First-principles data

hexagonal NaScS2 (space group P6_3/mmc) by PET-OMAD-S (machine-learned potential) -> Hill-averaged shear modulus GH 29.60 GPa, Young's modulus E in the Hill approximation 74.78 GPa, elastic stiffness coefficient c11 109.9 GPa, elastic stiffness coefficient c12 31.70 GPa, elastic stiffness coefficient c13 26.31 GPa, elastic stiffness coefficient c33 88.38 GPa
tetragonal BaNb4O6 (space group P4/mmm) by DFT (PBEsol) -> N(E) within ~0.4 eV of EF 0.265 states/eV per atom
Ag6AsPS6 (space group R3) by HSE06@PBE -> calculated minimum vertical band gap 2.433 eV
monoclinic Ta9Nb2 (space group C2/m) by DFT (PBEsol) -> N(E) within ~0.4 eV of EF 1.329 states/eV per atom